DFT results

When Mn-doped β-Ga₂O₃ (C2/m, 4.17% of Ga sites substituted, 1.6×10²¹ cm⁻³) (neutral dopants periodically arranged on Cs sites with 6-fold oxygen coordination, undoped lattice constants from r2SCAN, SOC omitted) is calculated with HSE06 on r²SCAN geometries (remark: not checked against measurements; another form is close in energy, and other methods may prefer it), the dopant scattering potential for electrons (rms matrix element times cell volume, between states 0.67 Å⁻¹ apart and 1.21 eV from the band edge) is 38 eV Å³.
We ran optB88-vdW on rev-vdW-DF2 geometries on an ordered monolayer of the carboxylic acid C12H25NO2 (R-COOH → RCOO* + H*, R = 11-aminoundecyl, H* on a surface anion) on bare AlN(101̄0) surface (molecular coverage 3.24 nm⁻², 1 per periodic cell) (remark: not checked against measurements) and found that its reaction energy per molecule (from the uncoated surface and the gas, negative if favourable) is -5.94 eV.
We ran HSE06 (partly with r²SCAN force constants) + T-matrix and Boltzmann transport on Au incorporated on the Ga sublattice in beta-Ga₂O₃ [C2/m] (octahedral Ga position, charge q = 0, defect density 1e20 cm⁻³) (remark: the same calculation in r2SCAN missed its lab check) and found that its mean phonon-defect scattering rate (1.5 THz) is 3.2 ns⁻¹, its mean phonon-defect scattering rate (2 THz) is 14 ns⁻¹, its mean phonon-defect scattering rate (3 THz) is 89 ns⁻¹, its mean phonon-defect scattering rate (4 THz) is 84 ns⁻¹ and its mean phonon-defect scattering rate (6 THz) is 73 ns⁻¹.
We ran r²SCAN + harmonic transition-state theory on diffusion of interstitial O in molybdenum phosphide (MoP) [P6̄m2] (along the fastest diffusion direction, nearly isotropic) (remark: not checked against measurements) and found that its log10 of the diffusivity in m²/s (100 °C) is -37.3, its log10 of the diffusivity in m²/s (400 °C) is -23.1, its log10 of the diffusivity in m²/s (800 °C) is -16.6, its activation energy of diffusion (Arrhenius slope at 400 °C) is 2.36 eV and its log10 of the diffusion prefactor D0 in m²/s (400 °C) is -5.5.
When nickel germanide (NiGe) [Pnma] (MnP-type, b < a < c, (101)[010] shear, all other stress components relaxed) is calculated with DFT (r2SCAN) (remark: the structure may change to another form before the highest stress), the true shear stress (at 11.4% shear strain) is 7.08 GPa, the true shear stress (at 12.2% shear strain) is 7.12 GPa, the true shear stress (at 14% shear strain) is 7.58 GPa, the true shear stress (at 17.5% shear strain) is 9.01 GPa, the true shear stress (at 19.9% shear strain) is 9.78 GPa and the true shear stress (at 20.6% shear strain) is 9.92 GPa.
When vanadium incorporated on the Ti sublattice in tetragonal PbTiO₃ is calculated with r²SCAN with HSE06 band edges (remark: less sure for a partly filled d or f shell; the host's gap is unsure; this method missed its lab check), the transition level above valence band (+1/0) is 1.44 eV and the transition level below conduction band (+1/0) is 1.61 eV.
When the reaction HF(g) → HF(surface, split or whole) on β-Si₃N₄(101̄0) surface bearing 4.5 NH₂ and 4.5 NH per nm², with 1.5 HF per nm² adsorbed (lateral cell area of 1.32 nm²) is calculated with r²SCAN+rVV10 (remark: not checked against measurements), the mean reaction energy (from zero up to this coverage) is -1.61 eV and the mean reaction energy (from 0.8 per nm² up to this coverage) is -1.64 eV.
We ran r²SCAN+rVV10 on Pca2₁ Hf₀.₅Zr₀.₅O₂ with 12.5% Ti on the cation sites (biaxially strained (0%) (001) film, single Hf₁₄Zr₁₄Ti₄O₆₄ SQS, coherent polarization reversal, O-crossing path through Pbcm (cation planes traversed)) (remark: not checked against measurements) and found that its switching barrier is 122.4 meV per formula unit, its energy of the reversed state relative to the start, with the dopants left in place is 1.0 meV per formula unit and its spontaneous polarization (half the charge switched along c) is 70.0 μC/cm².
We ran r²SCAN ΔSCF on r²SCAN+rVV10 geometries on a C atom (bonded to O and 2 Co; one of 2 alike) of gaseous dicobalt octacarbonyl (Co2(CO)8) (isolated molecule) and found that its core-level C 1s binding energy (from the vacuum level, calibrated to one measured line) is 293.29 eV, its core-level C 1s binding-energy shift (relative to C bonded to 4 H in gaseous CH4) is 2.45 eV, its initial-state part of the C 1s shift (relative to C bonded to 4 H in gaseous CH4) is 4.39 eV and its final-state (screening) part of the C 1s shift (relative to C bonded to 4 H in gaseous CH4) is -1.94 eV.
We ran r²SCAN+rVV10//rev-vdW-DF2 on the reaction Ir(Me-amd)(CO)2* → Ir(CO)2* + Me-amd* on Ir(111) precovered with 15.5 Zn per nm² (1.61 nm² cell, Me-amd: N,N'-dimethylacetamidinate) (remark: the same calculation in rev-vdW-DF2 missed its lab check on clean surfaces' barriers; DFT didn't follow the whole path) and found that its activation barrier from the adsorbed reactant is 0.36 eV, its energy of the transition state relative to the gas-phase reactant is -1.41 eV and its energy of the transition state less that on the clean surface, both relative to the gas is 2.30 eV.
When a defect pair of B incorporated on the Si sublattice and P incorporated on the Si sublattice in 4H-SiC [P6₃mc] (4H polytype, charge 0, Cs symmetry, local vibrational mode: the highest of 3 found about its light atoms, mostly of atoms other than the defect's P and B, in a phonon gap) is calculated with PBEsol at r²SCAN's lattice (remark: its lab check passed, but had no case like this; the defect has a further local mode, which wasn't calculated), the harmonic wavenumber is 711 cm-1.
When the band of the N-C stretch of CH2 bonded to C and N (mixed with the N-C stretch of CH3 bonded to N; the highest in wavenumber of 3 such; one mode per cell) at the reacting site before the step O-H* + O-Hf(NEtMe)3* → (O)2Hf(NEtMe)2* + HNEtMe (earlier: Hf(NEtMe)4 binds at O-H and loses NEtMe as HNEtMe) on a-SiO₂ surface at a coverage of 4.1 OH/nm² (lateral cell size 1.5 nm²) is calculated with rev-vdW-DF2 (remark: not checked against measurements; one small patch, and a learned potential made the glass), the infrared intensity (per cell, field normal to the surface) is 9.8 km/mol.